{"formula": "Rh(hfac)(CO) adsorbed on Rh(211)", "case": "hfac: hexafluoroacetylacetonate", "xc": "rev-vdW-DF2", "shortest Rh_ads–Rh_surf distance [angstrom]": 2.63, "minimum bond length from adsorbed-species carbon to surface rhodium [angstrom]": 1.99, "minimum bond length from adsorbed-species oxygen to surface rhodium [angstrom]": 2.01, "intra-adsorbate Rh–C bond length [angstrom]": 1.99, "d_max(C-O) within the adsorbate [angstrom]": 1.32, "longest intra-adsorbate C-C bond length [angstrom]": 1.55}
{"formula": "RhF4 adsorbed on the Al/Rh-terminated RhAl(110) surface", "xc": "rev-vdW-DF2", "shortest Rh_ads–Rh_surf distance [angstrom]": 2.51, "minimum bond length from adsorbed-species fluorine to surface aluminum [angstrom]": 1.84, "d_max(Rh-F) within the adsorbate [angstrom]": 2.08}